DFT results

- InN (indium mononitride), zirconium substitutional on indium, charge +1: GGA-PBEsol (remark: the host's gap nearly or wholly closes in this functional) harmonic zirconium–nitrogen stretch constant for the 4 closest nitrogen atoms 10.3 eV/Å²